Simulation summary

## Zr₄CN₃ (R3̄m), applied [0001]–[11̄00] shear of +1.5%
HSE06 hybrid DFT results
density of states within about 0.2 eV of the Fermi energy: 0.253 states/eV per atom
E_strained − E_unstrained: 1.598 meV per atom
τ_shear: 2.838 GPa

## W₂Rh₂CuAl₃ (P4mm), lattice fixed to that of W₂Ag₂CuAl₃
rMS-RPBEl results
density of states within about 0.2 eV of the Fermi energy: 0.518 states/eV per atom

## cobalt disilicide (I4/mcm)
HSE06 hybrid DFT results
density of states within about 0.2 eV of the Fermi energy: 0.225 states/eV per atom

## SrRuGa₃ (I4mm)
rev-vdW-DF2 results
density of states within about 0.2 eV of the Fermi energy: 0.561 states/eV per atom

## Ir2InGe (P4/mmm)
DFT (PBEsol) results
density of states within about 0.2 eV of the Fermi energy: 0.265 states/eV per atom
average band velocity magnitude at EF: 7.678 10⁵ m/s
Voigt–Reuss–Hill shear modulus: 53.52 GPa
Hill Young's modulus EH: 148.1 GPa
elastic constant C11: 370.7 GPa
elastic constant C12: 113.4 GPa

## ZrCd2 (Fddd)
r2SCAN meta-GGA results
density of states within about 0.2 eV of the Fermi energy: 0.749 states/eV per atom
unscreened plasma energy averaged over polarisation directions: 3.411 eV
orientation-averaged ρλ product: 16.94 10⁻¹⁶ Ω m²

## PtAu₂Zn (P4/mmm), lattice fixed to that of NiAu₂Zn
DFT (PBEsol) results
density of states within about 0.2 eV of the Fermi energy: 0.232 states/eV per atom
unscreened plasma energy averaged over polarisation directions: 5.030 eV
ωp (basal plane): 5.453 eV
c-axis Drude plasma frequency: 4.052 eV
orientation-averaged ρλ product: 16.30 10⁻¹⁶ Ω m²
basal-plane ρλ: 14.07 10⁻¹⁶ Ω m²

## Sn2PbSi (I-42d), +1% uniaxial strain along [110]
DFT (PBEsol) results
density of states within about 0.2 eV of the Fermi energy: 0.085 states/eV per atom
E_strained − E_unstrained: 0.600 meV per atom
uniaxial stress (tension positive): 0.606 GPa

## WRu₂Li (Fm3̄m), lattice fixed to that of WRu₂Zn
r2SCAN-L results
density of states within about 0.2 eV of the Fermi energy: 0.767 states/eV per atom
average band velocity magnitude at EF: 3.895 10⁵ m/s

## Hf₂S₂SeTe (P3m1)
rev-vdW-DF2 results
density of states within about 0.2 eV of the Fermi energy: 0.239 states/eV per atom

## MgHfAg₂ (Fm3̄m)
LAK results
density of states within about 0.2 eV of the Fermi energy: 0.461 states/eV per atom
average band velocity magnitude at EF: 5.697 10⁵ m/s

## Hg₄S₂SeTe (Cm), lattice fixed to that of Pb₄S₂SeTe
r2SCAN meta-GGA results
density of states within about 0.2 eV of the Fermi energy: 0.070 states/eV per atom

## SrAuGe (P6̄m2)
optB86b-vdW+U results
density of states within about 0.2 eV of the Fermi energy: 0.420 states/eV per atom
average band velocity magnitude at EF: 6.043 10⁵ m/s

## RuGe (R3̄m), lattice fixed to that of PtGe
AM05 results
density of states within about 0.2 eV of the Fermi energy: 1.260 states/eV per atom
average band velocity magnitude at EF: 2.695 10⁵ m/s

## CdGe₂SiP₄ (Fmm2)
PBEsol+D3 results
density of states within about 0.2 eV of the Fermi energy: 0.102 states/eV per atom

## Co₃PtMn₄ (Im3̄m)
HSE06 hybrid DFT results
density of states within about 0.2 eV of the Fermi energy: 0.729 states/eV per atom
spin polarization near the Fermi level: -67.59 %
largest on-site spin moment: 4.099 μ_B